Computed values

Ag2GeTe3 (space group Imm2)
functional: r2SCAN+rVV10, harmonic
square root of the one-axis MSD of silver atoms at 298 K from vdW-corrected r²SCAN: 0.1917 Å